Simulation summary

HISS run on MnN in I4/m finished: computed band gap = 0.00 eV
HSE06 run on Ti4Ru6Bi2SbAs in Cm, #8 finished: computed band gap = 0.96 eV
GGA-PBEsol run on (010) Hf6VZn5 surface in Cmmm, #65, 6.9 Å film finished: computed band gap = 0.00 eV
r²SCAN run on (110) KTiPSe5 surface in C2/m, #12, 13.5 Å film finished: computed band gap = 1.14 eV